monoclinic As$_4$Ni$_3$PdTiZr$_2$ (space group Pm) by DFT-r2SCAN → formation energy per atom -0.83 eV per atom